compound	symmetry	case	method	remark	result
a-HfO2/a-In2O3 stack	-	Hf atom (bonded to 5 O at 2.03 to 2.37 Å and 1 N at 2.12 Å; bonded to the added N; 0.5 Å into the amorphous HfO2 from the interface) at an O vacancy with added N (charge -1; at the interface) in a stack	PBEsol ΔSCF on HSE06 geometries	atoms' shifts narrowly missed their lab check; one small model of the interface; the frozen core made Hf's shifts 21% too large in test molecules	defect-induced shift in the Hf 4f binding energy of the same atom -0.57 eV; ΔEB^initial(Hf 4f) vs. the same atom without the defect -0.48 eV; final-state component of the Hf 4f CLS vs. the same atom in the defect-free cell -0.09 eV
a-HfO2/a-SiO2 stack	-	Hf atom (bonded to 7 O at 2.01 to 2.37 Å; 4.6 Å from the defect's centre; 0.3 Å into the amorphous HfO2 from the interface) at interstitial H (charge +1; 1.3 Å into the amorphous HfO2 from the interface) in a stack	r2SCAN ΔSCF on HSE06 geometries	atoms' shifts narrowly missed their lab check; one small model of the interface; includes a wider rearrangement of the stack; the frozen core made Hf's shifts 21% too large in test molecules	Hf 4f binding energy shift relative to the average inside the defect-free amorphous HfO2 1.01 eV
monoclinic HfO2	P21/c	Lu on Hf's site next to S on O's site, charge -1, on the O site with 3 Hf at 2.04 to 2.14 Å, atom: Hf with 6 O at 2.05 to 2.28 Å and 1 S at 2.37 Å, 2.4 Å from the defect	HSE06 ΔSCF on r2SCAN geometries	such values missed their lab check, which had only other elements; the frozen core may make Hf's shifts 10 to 20% too large	change in hafnium 4f binding energy from its perfect-crystal value -0.48 eV
a-HfO2/a-In3GaZn2O8 stack	-	Hf atom (bonded to 6 O at 2.04 to 2.24 Å and 1 Hf at 3.73 Å; 2.1 Å from the defect's centre; 6.0 Å into the amorphous HfO2 from the other interface) at an O vacancy (charge 0; 4.4 Å into the amorphous HfO2 from the interface) in a stack	r2SCAN ΔSCF on HSE06 geometries	atoms' shifts narrowly missed their lab check; one small model of the interface; the frozen core made Hf's shifts 21% too large in test molecules	Hf 4f binding energy shift relative to the average inside the defect-free amorphous HfO2 -0.65 eV
a-HfO2/a-Al2O3 stack	-	Hf atom (bonded to 1 H at 1.90 Å and 7 O at 2.00 to 2.73 Å; bonded to the added H; 1.1 Å into the amorphous HfO2 from the interface) at interstitial H (charge -1; 0.2 Å into the amorphous HfO2 from the interface) in a stack	HSE06 ΔSCF	atoms' shifts narrowly missed their lab check; one small model of the interface; includes a wider rearrangement of the stack; the frozen core made Hf's shifts 21% too large in test molecules	Hf 4f binding energy shift relative to the average inside the defect-free amorphous HfO2 -0.20 eV
orthorhombic Hf0.5Zr0.5O2(100) film on an amorphous SiO2 substrate	-	Hf atom (bonded to 7 O at 1.98 to 2.68 Å and 1 H at 2.04 Å; bonded to the added H; 0.8 Å into the orthorhombic Hf0.5Zr0.5O2 from the interface) at an O vacancy with added H (charge +1; 0.8 Å into the orthorhombic Hf0.5Zr0.5O2 from the interface) in a stack	HSE06 ΔSCF	atoms' shifts narrowly missed their lab check; one small model of the interface; the alloy is an ordered stand-in; the frozen core made Hf's shifts 21% too large in test molecules	defect-induced shift in the Hf 4f binding energy of the same atom 0.44 eV
ordered Hf0.5Zr0.5O2	Pc	H–Y defect pair (H_i–Y_Zr), polar orthorhombic phase, Hf and Zr in alternate (001) planes, charge -2, atom: Hf with 1 H at 2.01 Å and 7 O at 2.02 to 2.26 Å, 2.0 Å from the defect	PBEsol ΔSCF on r2SCAN geometries	such values missed their lab check, which had only other elements; the frozen core may make Hf's shifts 10 to 20% too large	change in hafnium 4f binding energy from its perfect-crystal value -0.55 eV